C9H7N3O (C2/c) by r²SCAN+rVV10 shifted to the HSE06 gap => refractive index at 589 nm (along b) 1.54, refractive index at 589 nm (perpendicular to the ab plane) 1.95, refractive index at 589 nm (along a) 2.24
SrRuO3 (SRO) (Cm, no. 8) by r²SCAN shifted to the HSE06 gap => refractive index at 589 nm (along b) 1.41, refractive index at 589 nm (at 3° from a) 2.22, refractive index at 589 nm (nearly perpendicular to the ab plane) 5.22
LiAl2PN4 (I-42m, no. 121) by r²SCAN shifted to the HSE06 gap => refractive index at 589 nm (across c) 2.00, refractive index at 589 nm (along c) 2.04
BiZrO4 (P-1, no. 2) by r²SCAN shifted to the HSE06 gap => refractive index at 589 nm (at 21° from c) 2.37, refractive index at 589 nm (at 37° from b) 2.44, refractive index at 589 nm (at 35° from a) 2.49
SrFe2(PO4)2 (P21/c, no. 14) by r²SCAN+U shifted to the HSE06 gap => refractive index at 589 nm (along b) 1.72, refractive index at 589 nm (at 10° from a) 1.74, refractive index at 589 nm (nearly perpendicular to the ab plane) 1.75
Li2Pb3Cl8 (C2/m, no. 12) by r²SCAN+rVV10 shifted to the HSE06 gap => refractive index at 589 nm (nearly perpendicular to the bc plane) 1.93, refractive index at 589 nm (along b) 2.00, refractive index at 589 nm (at 4° from c) 2.00
TlPb2InBr6 (R3, no. 146) by r²SCAN shifted to the HSE06 gap with spin–orbit coupling => refractive index at 589 nm (across c) 2.45, refractive index at 589 nm (along c) 2.34
KCuGa2Cl8 (P-3, no. 147) by r²SCAN+rVV10 shifted to the HSE06 gap => refractive index at 589 nm (across c) 1.81, refractive index at 589 nm (along c) 1.79
Cs4Ti3S14 (C2/c) by r²SCAN+rVV10 shifted to the HSE06 gap => refractive index at 589 nm (at 9° from c) 2.43, refractive index at 589 nm (along b) 2.44, refractive index at 589 nm (nearly perpendicular to the bc plane) 2.92
BaMgSbF7 (P21/c, no. 14) by r²SCAN shifted to the HSE06 gap => refractive index at 589 nm (at 42° from c) 1.59, refractive index at 589 nm (along b) 1.60, refractive index at 589 nm (at 37° from a) 1.60
RbPSe6 (Pca21) by r²SCAN+rVV10 shifted to the HSE06 gap => refractive index at 589 nm (along a) 2.79, refractive index at 589 nm (along b) 3.19, refractive index at 589 nm (along c) 2.98
Ag2BiO3 (Pnn2, no. 34) by r²SCAN shifted to the HSE06 gap => refractive index at 589 nm (along a) 2.99, refractive index at 589 nm (along b) 2.70, refractive index at 589 nm (along c) 3.44
SO2Cl2 (sulfuryl chloride) (Fdd2, no. 43) by r²SCAN+rVV10 shifted to the HSE06 gap => refractive index at 589 nm (along a) 1.77, refractive index at 589 nm (along b) 1.66, refractive index at 589 nm (along c) 1.72
CaGa2Br4 (C2/m, no. 12) by r²SCAN+rVV10 shifted to the HSE06 gap => refractive index at 589 nm (along c) 2.23, refractive index at 589 nm (along b) 2.25, refractive index at 589 nm (perpendicular to the bc plane) 2.57
PbGdAgS3 (C2/m, no. 12) by r²SCAN shifted to the HSE06 gap => refractive index at 589 nm (along c) 2.99, refractive index at 589 nm (along b) 3.15, refractive index at 589 nm (perpendicular to the bc plane) 3.32
BaGe2As2 (P42mc, no. 105) by r²SCAN+rVV10 shifted to the HSE06 gap => refractive index at 589 nm (across c) 4.82, refractive index at 589 nm (along c) 4.28
C7H5KOS (potassium thiobenzoate) (C2/c, no. 15) by r²SCAN+rVV10 shifted to the HSE06 gap => refractive index at 589 nm (along b) 1.72, refractive index at 589 nm (at 3° from c) 1.94, refractive index at 589 nm (nearly perpendicular to the bc plane) 2.01
Cs2Ce(BO3)2 (R-3m, no. 166) by r²SCAN shifted to the HSE06 gap => refractive index at 589 nm (across c) 1.91, refractive index at 589 nm (along c) 1.75
Sc(TeO3)F (Pnna, no. 52) by r²SCAN shifted to the HSE06 gap => refractive index at 589 nm (along a) 1.90, refractive index at 589 nm (along b) 1.99, refractive index at 589 nm (along c) 1.95
Na2NdYSe4 (P2/m, no. 10) by r²SCAN+rVV10 shifted to the HSE06 gap => refractive index at 589 nm (perpendicular to the ab plane) 2.43, refractive index at 589 nm (along b) 2.61, refractive index at 589 nm (along a) 2.61
Fe5O2F8 (P21/c, no. 14) by r²SCAN+U shifted to the HSE06 gap => refractive index at 589 nm (nearly perpendicular to the bc plane) 1.73, refractive index at 589 nm (along b) 1.77, refractive index at 589 nm (at 4° from c) 1.99
MgCN2 (magnesium cyanamide) (I-42d, no. 122) by r²SCAN shifted to the HSE06 gap => refractive index at 589 nm (across c) 1.58, refractive index at 589 nm (along c) 2.03
Ti2IBr3 (Pmn21, no. 31) by r²SCAN+U+rVV10 shifted to the HSE06 gap => refractive index at 589 nm (along a) 2.14, refractive index at 589 nm (along b) 2.16, refractive index at 589 nm (along c) 2.02
LiIn2S3Br (R-3m) by r²SCAN shifted to the HSE06 gap => refractive index at 589 nm (across c) 2.38, refractive index at 589 nm (along c) 2.42
Cs2LiRhCl6 (P-3m1, no. 164) by r²SCAN+rVV10 shifted to the HSE06 gap => refractive index at 589 nm (across c) 1.88, refractive index at 589 nm (along c) 1.89
PbInAlCl6 (P312) by r²SCAN shifted to the HSE06 gap with spin–orbit coupling => refractive index at 589 nm (across c) 2.04, refractive index at 589 nm (along c) 1.95
Na6SeO6 (R-3) by r²SCAN shifted to the HSE06 gap => refractive index at 589 nm (across c) 1.71, refractive index at 589 nm (along c) 1.77
Rb2Sm2PaTe6 (C2/m, no. 12) by r²SCAN+rVV10 shifted to the HSE06 gap => refractive index at 589 nm (perpendicular to the ab plane) 2.30, refractive index at 589 nm (along b) 2.62, refractive index at 589 nm (along a) 2.62
CuZn2IrO6 (P21/c, no. 14) by r²SCAN shifted to the HSE06 gap => refractive index at 589 nm (along b) 2.94, refractive index at 589 nm (at 6° from a) 3.30, refractive index at 589 nm (nearly perpendicular to the ab plane) 3.30
Rb2GeTeSe2 (C2/m, no. 12) by r²SCAN+rVV10 shifted to the HSE06 gap => refractive index at 589 nm (along b) 2.18, refractive index at 589 nm (at 49° from a) 2.32, refractive index at 589 nm (at 14° from c) 2.55
Tl2NiCo3F12 (C2/m) by r²SCAN+U shifted to the HSE06 gap => refractive index at 589 nm (along b) 1.74, refractive index at 589 nm (at 17° from a) 1.75, refractive index at 589 nm (at 52° from c) 1.90
Y2O3 (yttrium oxide) (P21/m, no. 11) by r²SCAN shifted to the HSE06 gap => refractive index at 589 nm (at 3° from c) 1.94, refractive index at 589 nm (nearly perpendicular to the bc plane) 1.97, refractive index at 589 nm (along b) 1.98 [experiment: Y2O3 (Ia-3): refractive index = 1.92 (mean index)]